Calculated properties

We ran r2SCAN on orthorhombic GaLaO5Sn (Pbam, orthorhombic) and found that its net magnetic moment is 0.00 μB/atom.
When tetragonal O6Sn2Zr (P42/mnm, tetragonal) is calculated with DD-RSH-CAM with spin-orbit coupling, the calculated band gap is 5.50 eV.
When tetragonal Ni2P2Sr (I4/mmm, tetragonal) is calculated with r2SCAN, the volume is 16.8 Å³/atom.
We ran r2SCAN on the (111) surface plane of orthorhombic Ca4GaSe3 (Cmcm, orthorhombic) and found that its surface energy is 0.53 J/m2.